Simulation summary

U₃Si₂ (P4/mbm, tetragonal) by r2SCAN meta-GGA => volume 21.9 Å³ per atom
La₃Ru (Pnma, orthorhombic) by DFT (PBE) => energy of formation -0.22 eV per atom